Calculated properties

compound & space group & system & method & remark & m_e* [m_e] \\
\hline
rhombohedral B12SbP & R3m & - & PBEsol+D3 & - & 0.34 \\
monoclinic Pb2SrCaTe4 & P2/m & - & DFT (PBEsol) & - & 0.19 \\
triclinic Ba2CN2BrI & P1 & - & DFT (PBEsol) & doubtful: it relaxed to a cell whose proportions differ from the given one's by over 8% & 0.44 \\
CsAgS3 & C2/c & - & r2SCAN meta-GGA & - & 0.51 \\
triclinic Y4Al3GaO12 & P-1 & - & r2SCAN meta-GGA & doubtful & 1.67 \\
Na2LiCoH6 & P-3m1 & - & r2SCAN meta-GGA & - & 0.72 \\
RbICl6 & R-3m & - & DFT (PBEsol) & doubtful & 0.52 \\
orthorhombic Ga2BN3 & Amm2 & - & HSE06 hybrid DFT & - & 0.44 \\
monoclinic SnSeS & Pc & - & GLLB-SC & - & 0.29 \\
monoclinic Cd2Zn4S3Se3 & Cm & - & WC & - & 0.10 \\
monoclinic Bi3SbV4O16 & P2 & - & DFT (PBEsol) & doubtful: two programs disagree under PBEsol & 1.43 \\
orthorhombic Cd8SeTe7 & Pmm2 & - & DFT-LDA & - & 0.04 \\
RbNaLiAsCl6 & R3 & - & DFT (PBEsol) & - & 1.23 \\
orthorhombic Fr2NiHF3 & Fmm2 & - & r2SCAN meta-GGA & - & 2.36 \\
triclinic MgCd2Te2Se & P1 & - & r2SCAN meta-GGA & - & 0.14 \\
orthorhombic SiP2 & Pnma & 2D sheet, 1-layer slab & rVV10 & - & 0.26 \\